First-principles data

Within hybrid DFT (HSE06), monoclinic CaMg3Ge8O20 [Pm] (remark: doubtful: it includes the strain energy of another functional's geometry) is found to have an E_mix (ref. CaGe2O5 and MgGe2O5, both Pbam) of 5.044 meV per atom.